First-principles data

mBJ gives ordered Cs0.5Li0.5ZnP [P-3m1] a directional harmonic mean hole mass ⟨1/m_h*⟩⁻¹ of 0.354 m_0.
PBEsol gives Bi1 La1 Rb2 S3 Te1 [Pm] (remark: doubtful) a directional harmonic mean hole mass ⟨1/m_h*⟩⁻¹ of 1.143 m_0.
SCAN predicts that ordered Na0.5Cs0.5BaCl3 [R3] (remark: doubtful) has a directional harmonic mean hole mass ⟨1/m_h*⟩⁻¹ of 5.053 m_0.
M11-L predicts that Ge5SiN8 [R-3m] has a directional harmonic mean hole mass ⟨1/m_h*⟩⁻¹ of 0.859 m_0.
PBEsol predicts that SrCaPd2O6 [Amm2] (remark: doubtful) has a directional harmonic mean hole mass ⟨1/m_h*⟩⁻¹ of 2.166 m_0.
LDA predicts that ordered In0.2Ga0.2Al0.6N [R3m] has a directional harmonic mean hole mass ⟨1/m_h*⟩⁻¹ of 0.683 m_0.
r2SCAN+D4 predicts that TlGaO2Cl2 [C2/c] (remark: doubtful) has a directional harmonic mean hole mass ⟨1/m_h*⟩⁻¹ of 1.882 m_0.
LDA gives Co1 Nb1 Si1 [F-43m] a directional harmonic mean hole mass ⟨1/m_h*⟩⁻¹ of 0.522 m_0, an isotropic shear modulus μ (Hill approximation) of 118.4 GPa, a modulus of elasticity (Hill average) of 301.2 GPa, an elastic modulus C11 of 381.3 GPa and an elastic modulus C12 of 140.0 GPa.